- amorphous InGaZnO4 of low density (5.24 g/cm³), In atom (bonded to 5 O; 2.78 Å from the defect) at interstitial H (charge +1; as a hydroxyl; nearest metals Zn at 2.6 Å, Zn at 2.6 Å, In at 2.8 Å, In at 2.9 Å and Ga at 3.2 Å): DFT-r2SCAN (remark: not checked against measurements; a learned potential made the glass; without the cell's charged background, about 0.2 eV higher per unit of positive charge; with the core hole its sign may differ) initial-state In 1s binding-energy shift (relative to its element's mean in the defect-free film) -0.28 eV, initial-state In 1s binding-energy shift (relative to the same atom without the defect) 0.29 eV